Within r²SCAN+rVV10, the reaction SiH2(NEt2)2 → SiH2(NEt2)* + NEt2* (dissociative adsorption) on bare alpha-quartz SiO₂ (0001) with bridging-oxygen (siloxane) termination (calculated in a cell of 1.44 square nanometers) (remark: this method missed its lab check on barriers; another bond may react more easily; may be largely strain; the saddle may be that of another motion) is found to have a reverse barrier of 0.01 eV.
Within HSE06-D3(BJ)//r²SCAN+rVV10 with a ωB97M-V cluster correction, the etch step (*Si)3Si(OH) + HCl(g) → (*Si)2SiCl(OH) + *SiH (HCl breaking the Si-Si back bond) on OH-passivated Si(111) with one OH per outermost Si atom (computational cell spanning 1.15 nm² in the surface plane) (remark: r2SCAN+rVV10 missed its lab check on barriers; a higher saddle may lie on the way; a lower path may exist; the saddle covers only a later part of the step; the saddle covers only part of the step) is found to have a reverse barrier of 1.53 eV.